Calculated properties

InSnAsSe [P3m1, #156] by rev-vdW-DF2 -> volume 29.3 Å³/atom
Ca3SrS4 [P4/mmm, #123], +1.5% axial strain in the [110] direction by GGA-PBEsol -> volume 23.7 Å³/atom